{"compound": "hydrogen dissolved in Ir alloyed with 100 ppm Ti at 530 °C", "method": "PBE with harmonic transition-state theory and trapping", "base-10 logarithm of the permeability coefficient in mol/(m s Pa^½)": -15.72}